Calculated properties

At the r2SCAN+rVV10 level, the band of the symmetric N-H stretch of weakly hydrogen-bonded NH2 bonded to Hf and Si (one mode per cell) at the reacting site before the step N-Hf(NH2)(NMe2)2* + NH3 → N-Hf(NH2)2(NMe2)* + HNMe2 (earlier: Hf(NMe2)4 binds at N-H and loses NMe2 as HNMe2, then NH3 replaces the grafted group's NMe2 with NH2, releasing HNMe2) on β-Si$_3$N$_4$(0001) with NH$_2$ and NH coverages of 6.0 and 6.0 nm⁻² (computational cell 1.5 nm² in area) (remark: such values missed their lab check in r2SCAN+rVV10; rough for a hydrogen-bonded group) shows an anharmonic frequency (Morse estimate) of 3297 cm⁻¹.
At the r2SCAN+rVV10 level, the band of the O-H stretch of hydrogen-bonded OH bonded to Hf and Si (one mode per cell) at the reacting site before the step O-HfCl3* + HCOOH → O-HfCl2(O2CH)* + HCl (earlier: HfCl4 binds at O-H and loses Cl as HCl) on hydroxylated (101) face of α-cristobalite SiO$_2$ with 4.9 OH nm⁻² present as single silanols (computational cell 1.6 nm² in area) (remark: such values missed their lab check in r2SCAN+rVV10; rough for a hydrogen-bonded group) shows an anharmonic frequency (Morse estimate) of 3326 cm⁻¹.
According to r2SCAN+rVV10, the band of the O-H stretch of weakly hydrogen-bonded OH bonded to Al (one mode per cell) at the reacting site after the step O-H* + HfCl4 → O-HfCl3* + HCl on AlN(10-10), with one OH on each top Al and one H on each top N (0.9 nm² cell) (remark: the product may have lower forms; rough for a hydrogen-bonded group) has an anharmonic frequency (Morse estimate) of 3640 cm⁻¹.
At the r2SCAN+rVV10 level, the band of the O-H stretch of weakly hydrogen-bonded OH bonded to Hf and two La (one mode per cell) at the reacting site before the step O-H* + O-HfCl3* → (O)2HfCl2* + HCl (earlier: HfCl4 binds at O-H and loses Cl as HCl) on hydroxylated hexagonal La$_2$O$_3$(0001) surface with 10.0 OH/nm² (computational cell 1.2 nm² in area) (remark: such values missed their lab check in r2SCAN+rVV10; one of several forms of this termination; rough for a hydrogen-bonded group) shows an anharmonic frequency (Morse estimate) of 3507 cm⁻¹.
At the r2SCAN+rVV10 level, the band of the O-H stretch of hydrogen-bonded OH bonded to Ga (one mode per cell) at the reacting site after the step O-H* + MoO2Cl2 → O-MoO2Cl* + HCl on GaAs(110) fully covered with Ga–OH and As–H groups (one adsorbate per top-layer Ga or As) (computational cell 1.4 nm² in area) (remark: the product may have lower forms; rough for a hydrogen-bonded group) shows an anharmonic frequency (Morse estimate) of 3423 cm⁻¹.